DFT results

Formula	Space group	Case	Theory	Remark	Result
Si2N2O	Cmc21	O-on-N antisite, total spin moment of 1 μB in the -2 charge state and 0 μB in the -3 charge state	HISS	one charge is never the lowest (negative U); one vibration describes it poorly; such barriers missed their lab check, and real ones can be far lower	electron capture barrier Eb (classical, CCD, initial charge state q = -2) 0.16 eV; ΔEb for e⁻ capture (Marcus), initial charge state -2 0.11 eV
HfO2	Pca21	F on O's site next to a vacancy of O, charge 0, spin 1/2, on the O site with 3 Hf at a mean 2.10 Å and the O site with 4 Hf at a mean 2.18 Å, about C1 symmetry, nucleus: O with 3 Hf at 2.03 to 2.12 Å, 4.37 Å from the atom with the most spin	r²SCAN on HSE06 geometries	the electron may be partly the host's own; in a test radical the isotropic part was over 25% off the all-electron value	¹⁷O hyperfine coupling (Axx + Ayy + Azz)/3 -7.49 MHz; ¹⁷O anisotropic HFCC A_aniso (A∥ = A_iso + 2A_aniso) -2.03 MHz
elementary step Al(C2H5)2I* → Al(C2H5)I* + C2H5* on the Al-terminated D0₂₃-ZrAl3(110) slab	-	-	rev-vdW-DF2	this method missed its lab check; no saddle, as the path falls straight to the products; a reactant or product has no intact minimum; further bonds break past the saddle	energy of the highest point on the proposed path relative to the gas-phase reactant -1.78 eV
a single Ge adatom on Ir(100)	-	-	transition-state theory on PBEsol with r²SCAN+rVV10's prefactor	the same calculation in r2SCAN+rVV10 missed its lab check on barriers	adatom hop rate per path along the easy diffusion direction at 25 °C 0.00052 s⁻¹; adatom hop rate per path along the easy diffusion direction at 100 °C 0.82 s⁻¹; adatom hop rate per path along the easy diffusion direction at 250 °C 3600 s⁻¹; adatom hop rate per path along the easy diffusion direction at 400 °C 380000 s⁻¹
m-ZrO2	-	Cl incorporated on the O sublattice next to a vacant O site, charge 0, spin 1/2, on the O site with 3 Zr at a mean 2.09 Å and the O site with 3 Zr at a mean 2.09 Å, about C1 symmetry, nucleus: Zr with 6 O at 2.03 to 2.32 Å, 4.01 Å from the atom with the most spin	HSE06	-	spin density integrated over the atom's Voronoi cell -0.051 electrons; atomic s spin population ρs (PAW sphere) -0.006 electrons; p-orbital spin population in the atom's PAW sphere -0.001 electrons; d-orbital spin population in the atom's PAW sphere -0.028 electrons
ordered Hf0.5Zr0.5O2	Pc	La incorporated on the Zr sublattice next to a vacant O site, on the O sublattice with 1 Hf and 2 Zr neighbours, average bond length 2.11 Å, total magnetization 1 μB for q = -2 and 0 μB for q = -3	DD-r²SCAN	one charge is never the lowest (negative U); such values missed their lab check	vertical optical ionization energy, electron to the conduction band, initial charge state -3 1.51 eV
polar o-HfO2 with 6.25% of the cations replaced by Lu and 1.56% of the O sites left vacant as compensation	-	lattice-matched to the polar phase's (001) plane under 0% biaxial strain, own minimum-energy orientation, cation disorder from a single Hf30Lu2O63 SQS	LDA	not checked against measurements	shortest pseudocubic lattice parameter 4.987 Å; length of the middle pseudocubic axis 5.021 Å; longest pseudocubic lattice constant 5.188 Å
*CH3CCHCCH2 → *CH3CCHCCH + *H on NiAl(100) (Al-terminated)	-	-	r²SCAN+rVV10//rev-vdW-DF2	not checked against measurements	reaction energy E_rxn, non-interacting separate adsorbates 0.10 eV
amorphous Ga2O3	-	O atom (bonded to 3 Ga; 2.53 Å from the defect) at interstitial H (charge -1; as a hydroxyl; nearest metals Ga at 2.4 Å, Ga at 2.5 Å, Ga at 2.7 Å, Ga at 2.7 Å and Ga at 2.8 Å)	r²SCAN	such values missed their lab check; a learned potential made the glass; metals trap two of the electrons	C_Q (e²qQ/h) of ¹⁷O 5.40 MHz; ηQ 0.69
TiN/o-Hf0.5Zr0.5O2/TiN stack in short circuit ((001)-oriented Pca2_1 film, Ti-terminated (111) electrodes)	-	8 cation planes thick, ordered alloy, rock-salt TiN strained to fit the film, abrupt single-domain model, polarization counted from cubic fluorite, with Ta in place of all the outermost cations and 1/2 O added for each outermost cation at its top interface, polarized away from the top interface	HSE06 band edges on the r²SCAN+rVV10 line-up	this method missed its lab check; the film became distorted at an interface	conduction-band offset from the electrode Fermi level (P away from the interface) 1.73 eV; Schottky barrier for electrons ΦBn (P toward the contact) 0.79 eV; p-type Schottky barrier with polarisation pointing away from the interface 4.00 eV; EF − EV at the interface that the polarisation points towards 4.94 eV
uncovered (110) face of copper	-	band of the rock of CH3 bonded to N (the highest in wavenumber of 4 such; one mode per cell) at the reacting site after the step SiMe3(NMe2) → SiMe3* + NMe2*, 1.1 nm² per periodic cell	PBEsol	not checked against measurements; the product may have lower forms	infrared intensity I⊥ (per cell, field perpendicular to the surface plane) 0.2 km/mol
alpha-Al2O3	R-3c	interstitial Ir, charge 0, spin 1/2, about C1 symmetry, nucleus: O with 4 Al at 1.90 to 2.00 Å and 1 Ir at 2.48 Å, 2.48 Å from the atom with the most spin	HSE06	this charge is never the stable one; the sign means little, as η is near 1	nuclear quadrupole coupling constant of ¹⁷O -1.41 MHz; quadrupolar asymmetry parameter ηQ 0.92
clean (100)-oriented TiN surface	-	surface Ti atom (bonded to 5 N, and to Cl of the adsorbate; level with the adsorbate-free surface's top heavy atom; one of 3 alike) beside reacted GaCl3 (split into ClGa (on Ti) and 2 × Cl (on Ti)), coverage 0.86 × 10¹⁴ cm⁻²	r²SCAN ΔSCF on r²SCAN+rVV10 geometries	its lab check passed, but had no case like this; its calibration, in a metal, may not carry over; other products may be lower	binding energy of the Ti 2p3/2 photoemission line (zero at the Fermi level, calibrated using one measured line) 455.13 eV
GaAs (F-43m) with 6.25% of the Ga atoms replaced by Sc (1.4×10²¹ cm⁻³)	-	neutral dopants in a periodic supercell, undoped r2SCAN lattice parameters, without SOC	HSE06 on r²SCAN geometries	not checked against measurements	average energy of the lowest Sc d-like level in the conduction band referenced to the VBM 2.57 eV; lowest Sc d level in the CB, bottom relative to E_VBM 2.11 eV; top of the lowest Sc d-state band in the conduction band, VBM-referenced 2.74 eV; electron filling of the lowest Sc d-derived level in the conduction band 0.0 %; fraction on Sc of the lowest Sc d level in the conduction band 50 %
zinc-blende GaP	-	Mg incorporated on the Ga sublattice next to S incorporated on the P sublattice, most stable configuration of each charge state	HSE06	not checked against measurements	minimum principal component of the elastic dipole tensor for q = 0 (positive = expansive) 3.3 eV; middle principal value of the elastic dipole tensor Pij at q = 0 (positive = expands the crystal) 3.9 eV; elastic dipole tensor, max. principal value (q = 0, > 0 for expansion) 3.9 eV
diamond cubic Si	Fd-3m	Ge substitutional next to a Te substitutional, total spin moment of 0 μB in the +2 charge state and 1 μB in the +1 charge state	HISS	this method missed its lab check	charge-state transition level (2+/+) referenced to the VBM 1.03 eV; charge-state transition level (2+/+) under the CBM 0.39 eV